MACE-MPA-0 (machine-learned potential) predicts that Sn4Ag4Ca3Ba (C2) has a volume per atom of 27 Å3/atom.